DFT results

HgCd2O3 in R-3m, (10-11) surface, ending in half a plane of O over Cd, from the bulk band edges / HSE06 / ionization energy: 6.27 eV